DFT results

V_O near the SiO₂/Si₀.₇₅Ge₀.₂₅(110) interface, Si₀.₇₅Ge₀.₂₅ strained to Si, 0.1 Å into the Si0.75Ge0.25 from interface 1, total charge 0, reaction: Si-Si + H2O → Si-OH + H-Si by r2SCAN + harmonic transition-state theory (remark: one path at one site in one model; an end point may not be fully relaxed; only H's modes are counted; no tunnelling; not checked against measurements) → hydrogen/deuterium rate ratio of the forward reaction at 125 °C 4.1, hydrogen/deuterium rate ratio of the forward reaction at 400 °C 2.5, reverse H/D kinetic isotope effect at 125 °C 2.1, reverse H/D kinetic isotope effect at 400 °C 1.7
vacant O site near the boundary between non-crystalline HfO₂ and non-crystalline SiO₂, 0.3 Å into the amorphous SiO2 from interface 2, total charge +1, reaction: H in the O vacancy → the vacancy + H on a nearby anion by r2SCAN + harmonic transition-state theory (remark: one path at one site in one model; only H's modes are counted, with one too many at the saddle; no tunnelling; not checked against measurements) → hydrogen/deuterium rate ratio of the forward reaction at 125 °C 1.4, hydrogen/deuterium rate ratio of the forward reaction at 400 °C 1.2